Calculated properties

Q: What does WC give for Zr at the Ta position in Li₂TaNbO₆ (space group R3) (on 1 of 4 sublattice sites)?
A: The net spin moment of the cell is 0.995 μB and the largest spin moment on one atom is 0.091 μB.

Task: estimate the WC result for Sb at the Se position in a sheet of Al₂TeSe (on 1 of 9 sublattice sites).
Answer: net spin moment of the cell 0.995 μB and largest spin moment on one atom 0.184 μB

Q: What does PBE give for a neutral Nb-on-Y antisite in yttrium niobate (space group P2₁) (calculated in a cell of 24 atoms) (remark: doubtful)?
A: The net spin moment of the cell is 1.99 μB and the largest spin moment on one atom is 0.479 μB.

Q: What does PBE+D3(BJ) give for a neutral Se-on-Sb antisite (site 2 of 4) in Sb4SeS5 (space group P1) (30-atom cell) (remark: doubtful: the moment doesn't fit the electron count, so bands are partly filled on this k-mesh)?
A: The net spin moment of the cell is 0.881 μB and the largest spin moment on one atom is 0.178 μB.

Task: estimate the PBEsol result for Sb at the Se position in cadmium selenite (space group Pnma) (25% Sb doping).
Answer: net spin moment of the cell 1 μB and largest spin moment on one atom 0.132 μB

Q: What does PBE give for a neutral missing Al atom (site 2 of 2) in InAl₂P₃ (space group P3m1) (calculated in a cell of 24 atoms) (remark: doubtful: the moment doesn't fit the electron count, so bands are partly filled on this k-mesh)?
A: The net spin moment of the cell is 1.111 μB and the largest spin moment on one atom is 0.159 μB.

Q: What does PBEsol give for Bi at the Hf position (5-fold site) in hafnium carbide (space group P6₃mc) (on 1 of 16 sublattice sites) (remark: doubtful: the moment doesn't fit the electron count, so bands are partly filled on this k-mesh)?
A: The net spin moment of the cell is 0.552 μB and the largest spin moment on one atom is 0.060 μB.

Task: estimate the PBE result for Mn at the Cd position in Cd₂SSe (space group P-4m2) (25% Mn doping).
Answer: net spin moment of the cell 5 μB and largest spin moment on one atom 4.092 μB